First-principles data

At the PBEsol level, CsTlPdSe2 (space group Imm2, orthorhombic) (remark: without LO-TO splitting) shows a highest Γ-point phonon frequency of 239 1/cm.

According to r2SCAN, Zr4Ir4Si3Ge (space group Pm) has a V/N of 16.2 Å³/atom.

At the PBEsol level, high-temperature BaSiO3 (+2.4% biaxial strain in (001), no Poisson relaxation) shows a strong optical absorption onset E_onset at 10 μm⁻¹ of 5.831 eV, a reflectance (589 nm) of 8.181 %, a refractive index at 589 nm of 1.801, a k at 589 nm of 0.000, a refractive index at 193 nm of 2.335 and a k at 193 nm of 0.443. Experiment gives unstrained BaSiO3 (P212121) a refractive index of 1.67.

According to PBEsol, BaCuSO6 (space group P312) has a magnetic moment of 0.11 μB/atom.

At the SevenNet-0 (machine-learned potential) level, LaRu2CP (space group Cmcm) shows a V/N of 15.8 Å³/atom.

According to r2SCAN0, K3AlF6 (space group I4/mmm, tetragonal) has a theoretical minimum direct energy gap of 8.860 eV.

At the evGW0@PBEsol level, PdTeO3 (space group P21/m, monoclinic) (+1% biaxial strain parallel to (001)) shows a strong optical absorption onset E_onset at 10 μm⁻¹ of 2.938 eV, a reflectance (589 nm) of 18.61 %, a refractive index at 589 nm of 2.517, a k at 589 nm of 0.008, a refractive index at 193 nm of 2.202 and a k at 193 nm of 1.241.

At the HSEsol level, Sb2AsS2 (space group C2/m, monoclinic) (+2.25% biaxial strain parallel to (001)) shows a theoretical minimum direct energy gap of 0.687 eV.